When Na3AsSe3 (space group P213) is calculated with r²SCAN+rVV10, the bulk modulus is 23 GPa. When spinel zinc indate is calculated with r²SCAN+rVV10, the bulk modulus is 161 GPa. We ran r²SCAN+rVV10 on KBi2 (space group Fd-3m) and found that its bulk modulus is 34 GPa. When rock-salt zirconium monocarbide is calculated with DFT (PBEsol), the bulk modulus is 237 GPa. Measurements on it find a bulk modulus of 226 GPa (initial value from lattice parameter compression, shock-based marker pressure scale, high-pressure X-ray diffraction).